ZnMgO2 (P-4m2)
functional: DFT-r2SCAN
atomic volume: 11.8 Å³/atom

Pb2CdSSe2 (I4mm), (110) surface, 11.9 Å film
functional: DFT (LDA)
CBM depth below vacuum: 4.35 eV

Sb2SnTe4Se (P1)
functional: DFT-r2SCAN
remark: doubtful: it includes the strain energy of another functional's geometry
energy of mixing ΔE_mix (reference states: Sb2SnSe5 and Sb2SnTe5, both in space group P1): -4.927 meV/atom

In2Ti6N (P-3m1)
functional: HSE12s
theoretical band gap: 0.00 eV

CsCl-type RuTi, titanium-site cadmium, 1 in 16
functional: DFT-HSE06
DOS near EF (about ±0.4 eV): 0.183 states/eV per atom

(110)-oriented MoW4Ta3 surface (P4/mmm), 11.3 Å film
functional: r²SCAN+SOC
DOS near EF (about ±0.2 eV): 0.649 states/eV per atom

CaF2 (Fm-3m)
functional: DFT-HSE06
median of the optical transition energies: 15.64 eV

Pd2Ag7 (P-31m), (10-10) surface, 12.8 Å film
functional: DFT-PBEsol
surface energy: 1.40 J m⁻²

TiTaNiAl5 (P4/mmm), Ge substituting for Al (next to 8 Al and 4 Ta), 1 in 20
functional: PBEsol+DMFT
long-time d-shell moment in the paramagnet (maximum over sites): 0.413 μB
maximum short-time (τ = 0) d-shell moment: 1.695 μB

FeMnSi2 (P4/mmm), neutral silicon-site vacancy, 32-atom cell
functional: DFT-r2SCAN
electron spin polarization in an energy window around EF: -30.75 %
maximum spin magnetic moment on a single atom: 2.218 μB

AsSeCl (C2/m), sheet, 2 layers
functional: DFT-r2SCAN
IP: 6.13 eV

TaSc8 (I4/mmm)
functional: DFT-r2SCAN
DOS near EF (about ±0.2 eV): 1.391 states/eV per atom